Simulation summary

formula & system & theory & remark & result \\
\hline
amorphous phase of In-Ga-Zn-O with 3:1:2 cation stoichiometry & hydroxyl's O at interstitial H (charge -1; with two electrons trapped on metals) & HSE06 on r2SCAN geometries & such values missed their lab check; a learned potential made the glass; most sites may ionize in a larger cell; some sites aren't minima in HSE06; some sites include a lasting rearrangement of the glass; most sites are probably less stable than at charge +1 & mean magnitude of the ¹⁷O quadrupolar coupling constant C_Q over 28 sites 5.71 MHz; lower end of the range of ¹⁷O C_Q magnitudes across 28 sites 2.92 MHz; 28-site maximum of the magnitude of C_Q = eQV_zz/h for O-17 7.88 MHz; standard deviation (1σ) of the magnitude of the ¹⁷O quadrupolar coupling constant C_Q over 28 sites 1.02 MHz; 8-site mean of the magnitude of C_Q = eQV_zz/h for O-17 bound to 2 In and 1 Zn 5.73 MHz; 5-site mean of the magnitude of C_Q = eQV_zz/h for O-17 bound to 1 In and 1 Ga 6.84 MHz \\
amorphous InGaZnO4 cooled from the melt at 270 K/ps & O atom (of those within 4 Å) whose 1s level changes most at an O vacancy (charge +2) & LAK on r2SCAN geometries & such values missed their lab check; a learned potential made the glass; some sites aren't minima in HSE06; some sites include a lasting rearrangement of the glass & mean magnitude of the ¹⁷O quadrupolar coupling constant C_Q over 34 sites 3.74 MHz; lower end of the range of ¹⁷O C_Q magnitudes across 34 sites 0.80 MHz; 34-site maximum of the magnitude of C_Q = eQV_zz/h for O-17 6.80 MHz; standard deviation (1σ) of the magnitude of the ¹⁷O quadrupolar coupling constant C_Q over 34 sites 1.64 MHz \\
amorphous phase of In-Ga-Zn-O with 2:1:3 cation stoichiometry & hydroxyl's O at an O vacancy holding two H (charge +2) & DFT-r2SCAN & such values missed their lab check; a learned potential made the glass; some sites include a lasting rearrangement of the glass & mean magnitude of the ¹⁷O quadrupolar coupling constant C_Q over 7 sites 4.94 MHz; lower end of the range of ¹⁷O C_Q magnitudes across 7 sites 3.62 MHz; 7-site maximum of the magnitude of C_Q = eQV_zz/h for O-17 7.15 MHz; standard deviation (1σ) of the magnitude of the ¹⁷O quadrupolar coupling constant C_Q over 7 sites 1.42 MHz \\
amorphous In-Ga-Zn oxide (In:Ga:Zn = 2:1:2) & hydroxyl's O at an O vacancy holding two H (charge +2) & LAK on r2SCAN geometries & such values missed their lab check; a learned potential made the glass; some sites aren't minima in HSE06; some sites include a lasting rearrangement of the glass & mean magnitude of the ¹⁷O quadrupolar coupling constant C_Q over 7 sites 5.16 MHz; lower end of the range of ¹⁷O C_Q magnitudes across 7 sites 3.58 MHz; 7-site maximum of the magnitude of C_Q = eQV_zz/h for O-17 6.40 MHz; standard deviation (1σ) of the magnitude of the ¹⁷O quadrupolar coupling constant C_Q over 7 sites 1.02 MHz \\